{"formula": "BiSb₃S₆", "sg": "P2₁/m, no. 11", "xc": "HSE06", "calculated least direct gap [eV]": 1.83}
{"formula": "Y₄GeTe₃", "sg": "Cmmm, no. 65", "xc": "Meep, on r²SCAN", "wire-grid extinction ratio at 365 nm [dB]": 15.6, "wire-grid transmittance at 365 nm [%]": 72}